Simulation summary

When Sr₂Ni₂In₅Sn [C2] is calculated with DFT (r2SCAN) (remark: doubtful), the formation energy referenced to the I4mm phases of SrNiSn₃ and SrNiIn₃ is -12.12 meV per atom.